Computed values

Ti₂VWSi₈ (C222, orthorhombic), -1% biaxial strain in the (001) plane / r2SCAN / mean density of states in a window of roughly ±0.4 eV centred on EF 0.323 states/eV per atom / strain energy per atom 3.725 meV atom⁻¹ / average in-plane stress (tensile positive) -4.504 GPa
SiC (Pmm2), +1.5% biaxial strain in the (100) plane / GFN1-xTB (tight binding) / mean density of states in a window of roughly ±0.4 eV centred on EF 0.242 states/eV per atom / strain energy per atom 5.102 meV atom⁻¹ / average in-plane stress (tensile positive) 4.609 GPa